| formula | case | method | remark | number of contacts per unit area between film Mg and electrode W atoms [per nm²] | minimum d(Mg–W) across the interface (film Mg, electrode W) [Å] | mean contact distance between the film's magnesium and the electrode's tungsten atoms [Å] |
|---|---|---|---|---|---|---|
| a shorted capacitor of wurtzite Zn0.67Mg0.33O (0001) between W-ended WN(0001) electrodes | 8 cation planes thick, ordered alloy with zigzag chains of the rarer cation, NiAs-type WN strained to fit the film, single domain, at the interface that the polarization points away from | r2SCAN+rVV10 | not checked against measurements; an interface reacted | 11.0 | 3.02 | 3.09 |